DFT results

the aqueous cleavage of the Si-O bond of SiF3-OSi(OH)3 (a cluster model of SiO2) by NH2OH (by its O), 3 further explicit waters, etchant at 1 mol/L, associative path
functional: LC-ωPBE-D3(BJ)/SMD//B3LYP-D4
remark: this method missed its lab check
Gibbs free energy of the product complex relative to the separated reactants at 25 °C: -14.3 kJ mol⁻¹

amorphous InGaZnO4 of low density (4.75 g/cm³), O atom (bonded to 2 Ga; to 2 Ga and 1 Zn without the defect; 1.91 Å from the defect) at interstitial H (charge +1; as a hydroxyl; nearest metals Ga at 2.5 Å, Ga at 2.7 Å, In at 2.8 Å, Ga at 3.3 Å and Ga at 3.9 Å)
functional: r2SCAN
remark: such values missed their lab check; a learned potential made the glass; includes a lasting rearrangement of the glass
¹⁷O quadrupolar coupling constant C_Q: -6.40 MHz
η (EFG): 0.27

organosilicate glass (SiCOH) with one methyl group to each Si (modelled as Si22C22O33H66), one CH4 molecule, at one cell's lowest site, centred 2.07 Å from the nearest atom of the undisturbed glass, closest contact H to H 2.50 Å, at rest
functional: r2SCAN+rVV10
remark: the glass is a bond-switching model
highest harmonic frequency of the guest (host atoms fixed): 3140 1/cm
harmonic vibrational frequency of the guest's 2nd highest mode with the glass atoms frozen: 3130 1/cm
guest harm. vib. freq. (3rd highest, glass fixed): 3120 1/cm
4th highest harmonic frequency from the guest-only partial Hessian: 3010 1/cm
5th highest harmonic frequency from the guest-only partial Hessian: 1550 1/cm
6th highest harmonic frequency from the guest-only partial Hessian: 1540 1/cm

amorphous aluminum-tin-zinc oxide with a cation ratio of Al:Sn:Zn = 1:2:4
functional: HSE06
remark: a learned potential made the glass; not checked against measurements
fraction of the highest occupied orbital localized on Al: 0 %
fraction of the highest occupied orbital localized on Sn: 1 %
fraction of the highest occupied orbital localized on Zn: 14 %
fraction of the highest occupied orbital localized on O: 85 %

isolated neutral C–Xe atom pair, most stable electronic state found
functional: scalar-relativistic r2SCAN
HOMO energy at 1.6 Å: -4.94 eV
HOMO energy at 1.8 Å: -5.04 eV
HOMO energy at 2 Å: -5.19 eV
HOMO energy at 2.2 Å: -5.38 eV
HOMO energy at 2.4 Å: -5.57 eV

an adlayer of SiH3 on Ni/Si-terminated NiSi(111), 1.16 nm² cell
functional: rev-vdW-DF2
φ (coverage 10.4 nm⁻²): 4.63 eV
q_Bader per adsorbate (average, 10.4 nm⁻²): -0.01 e

reaction SiN(CH3)2* → N(CH3)2* + Si* on Si-terminated tetragonal WSi2(112)
functional: optB88-vdW//rev-vdW-DF2
remark: not checked against measurements
ΔE of reaction with adsorbates at infinite separation: -0.41 eV

surface reaction Al(C2H5)2(ads) + CoCl2(ads) → Al(C2H5)2Cl(ads) + CoCl(ads) on Al/Co-terminated CoAl(110)
functional: harmonic transition-state theory on RPBE//rev-vdW-DF2
remark: the program warned about an electronic state; the saddle has no imaginary mode on a rigid slab; close to its periodic image, so may depend on the cell's size; the saddle is only one stage's, and another may be higher; the barrier may be too low, as DFT didn't follow the whole path; DFT didn't follow the whole path
log10 of the reverse rate constant in s⁻¹ at 300 °C, per site at unit coverages: 3.8

monoclinic HfO2 (space group P21/c), In on Hf's site next to a vacancy of O, on the O site with 3 Hf neighbours at a mean 2.08 Å, net spin 0 μB at charge -1 and 1 μB at charge -2
functional: HISS
remark: such values missed their lab check
vertical photoionization energy for electron emission from charge state -2: 1.31 eV

CH2NH/TiSi2(021) adsorption system (C49 phase, Si outermost layer, axes ordered a < c < b)
functional: detailed balance with unit sticking on optB88-vdW//rev-vdW-DF2
remark: the same calculation in rev-vdW-DF2 missed its lab check on binding energies; the surface itself rearranges
log10(k_des/s⁻¹) at 200 °C: -1.7
log10(k_des/s⁻¹) at 300 °C: 1.7
log10(k_des/s⁻¹) at 400 °C: 4.1

TaN (space group P-6m2), WC-type structure, under a constant hydrostatic pressure of 8 GPa, in tension along [0001], other stresses relaxed, stress and strain counted from the hydrostatic state
functional: r2SCAN
remark: past the first instability in r2SCAN
deformation enthalpy at 17.5% elongation: 654.6 meV atom⁻¹
deformation enthalpy at 20% elongation: 824.4 meV atom⁻¹
deformation enthalpy at 22.5% elongation: 1005.8 meV atom⁻¹
deformation enthalpy at 25% elongation: 1196.8 meV atom⁻¹
deformation enthalpy at 27.5% elongation: 1395.3 meV atom⁻¹
deformation enthalpy at 30% elongation: 1599.0 meV atom⁻¹

clean TiN (100) facet, reaction [CH3O]* + Ru(EtCp)2 → EtCp* + [CH3O]Ru(EtCp)* (Ru(EtCp)2 = bis(ethylcyclopentadienyl)ruthenium) at a full inhibitor layer of trimethoxy(phenyl)silane (bound by SiPh(OMe)3 → SiC8H11O2* + CH3O*; 1.1 per nm²), less one molecule per cell,, cell footprint 1.78 nm²
functional: rev-vdW-DF2//r2SCAN+rVV10
remark: not checked against measurements; an unconfirmed saddle; its electronic state is in doubt
saddle-point energy relative to the isolated reactants: 1.74 eV
transition-state energy relative to the adsorbed state: 2.82 eV